{"formula": "MgO", "case": "substitutional Zn impurity at the Mg site (ZnMg)", "xc": "r2SCAN", "Bader charge on Zn for defect charge state q = 0 [e]": 1.30}
{"formula": "rutile GeO2", "sg": "P42/mnm", "case": "interstitial Zn atom (Zn_i)", "xc": "r2SCAN", "Bader charge on Zn for defect charge state q = +2 [e]": 1.33}
{"formula": "ZnF2(110)", "case": "top Zn atom (originally bonded to 5 F) carrying 2 C2H5 (the surface has 2 F fewer), 1.65 nm² cell", "xc": "r2SCAN+rVV10", "remark": "a state may be metastable", "QTAIM charge of the Zn atom [e]": 0.85, "combined Bader charge of the ligands [e]": -0.77, "Zn atom outward displacement [Å]": 2.91, "number of bonds still linking the Zn atom to the surface": 0.0}
{"formula": "ZrO2", "sg": "P42/nmc", "case": "interstitial Zn", "xc": "r2SCAN", "Bader charge on Zn for defect charge state q = +2 [e]": 1.25, "Bader charge on Zn for defect charge state q = 0 [e]": 0.48}
{"formula": "α-Si3N4", "sg": "P31c", "case": "substitutional Zn impurity at the Si site (ZnSi), on the 6c site with 4 N neighbours at a mean 1.73 Å", "xc": "r2SCAN", "Bader charge on Zn for defect charge state q = 0 [e]": 1.23, "Bader charge on Zn for defect charge state q = -2 [e]": 1.19}
{"formula": "paratellurite (TeO2)", "case": "substitutional Zn impurity at the Te site (ZnTe)", "xc": "r2SCAN", "Bader charge on Zn for defect charge state q = 0 [e]": 1.41, "Bader charge on Zn for defect charge state q = -2 [e]": 1.38}
{"formula": "fluorinated wurtzite ZnO(10-10) with 11.9 F/nm²", "case": "top Zn atom (originally bonded to 4 F and 1 O) carrying 2 OH (the surface has 2 F fewer), 1.34 nm² cell", "xc": "r2SCAN+rVV10", "remark": "the surface is metastable, as it has a lower form", "QTAIM charge of the Zn atom [e]": 1.40, "combined Bader charge of the ligands [e]": -1.28, "Zn atom outward displacement [Å]": -0.01, "shortest bond length between the Zn atom and the surface [Å]": 1.97, "number of bonds still linking the Zn atom to the surface": 3}